Q: What does r2SCAN+rVV10 give for MoWCo$_{4}$Ni$_{2}$ (Cmmm, #65) (-2.4% (010) biaxial strain)?
A: The density of states N(E) averaged over approximately E$_{F}$ ± 0.2 eV is 1.051 states/eV per atom, the strain energy E$_{s}$ is 17.03 meV/atom and the mean biaxial stress (tension positive) is -10.67 GPa.

Task: estimate the r2SCAN+SOC result for Mo$_{2}$ZnC (R$\bar{3}$m, #166).
Answer: density of states N(E) averaged over approximately E$_{F}$ ± 0.2 eV 0.692 states/eV per atom and mean carrier speed at the Fermi energy 3.831 10⁵ m/s

Task: estimate the PBEsol+D3(BJ) result for silver phosphate (Ag$_{3}$PO$_{4}$) (P$\bar{4}$3m, #215).
Answer: density of states N(E) averaged over approximately E$_{F}$ ± 0.2 eV 0.105 states/eV per atom

Q: What does MS-B86bl give for Fe$_{3}$Mo (Pm$\bar{3}$n, #223) (remark: doubtful)?
A: The density of states N(E) averaged over approximately E$_{F}$ ± 0.2 eV is 0.345 states/eV per atom, the spin polarisation near the Fermi level is -50.03 % and the largest local spin magnetic moment μ$_{spin}$ is 2.206 μB.

Q: What does r2SCAN meta-GGA give for YPd$_{2}$Sn$_{2}$ (P4/nmm, #129)?
A: The density of states N(E) averaged over approximately E$_{F}$ ± 0.2 eV is 0.465 states/eV per atom.

Q: What does r2SCAN meta-GGA give for Co2BiCu2In (P3m1)?
A: The density of states N(E) averaged over approximately E$_{F}$ ± 0.2 eV is 0.529 states/eV per atom, the spin polarisation near the Fermi level is -35.96 % and the largest local spin magnetic moment μ$_{spin}$ is 1.594 μB.

Q: What does HISS give for YRu$_{2}$Cd$_{3}$ (P6/mmm, #191) (at a pressure of 10 GPa)?
A: The density of states N(E) averaged over approximately E$_{F}$ ± 0.2 eV is 0.668 states/eV per atom.

Q: What does DFT (PBEsol) give for La$_{2}$PdNiBi$_{2}$ (P$\bar{6}$m2, #187)?
A: The density of states N(E) averaged over approximately E$_{F}$ ± 0.2 eV is 0.525 states/eV per atom, the G$_{Hill}$ is 26.09 GPa, the VRH-averaged elastic modulus E is 70.55 GPa, the C$_{11}$ is 135.1 GPa, the C$_{12}$ is 103.2 GPa and the C$_{13}$ is 49.15 GPa.

Task: estimate the DFT-LDA result for ThCr2Si2-type BaPd$_{2}$As$_{2}$ (at a pressure of 4.5 GPa).
Answer: density of states N(E) averaged over approximately E$_{F}$ ± 0.2 eV 0.407 states/eV per atom

Task: estimate the DFT-LDA result for LaNiRhSn2 (P4/nmm).
Answer: density of states N(E) averaged over approximately E$_{F}$ ± 0.2 eV 0.558 states/eV per atom

Task: estimate the r2SCAN meta-GGA result for La$_{2}$Ni$_{3}$ZnSb$_{4}$ (P$\bar{4}$m2, #115) (+1% uniaxial deformation along [110], cell otherwise fixed) (remark: doubtful: the average over energy may be far from the value at the Fermi level itself, and can even change the other way).
Answer: density of states N(E) averaged over approximately E$_{F}$ ± 0.2 eV 0.374 states/eV per atom

Task: estimate the r2SCAN meta-GGA result for ZrCu$_{6}$Al (P4/mmm, #123).
Answer: density of states N(E) averaged over approximately E$_{F}$ ± 0.2 eV 0.517 states/eV per atom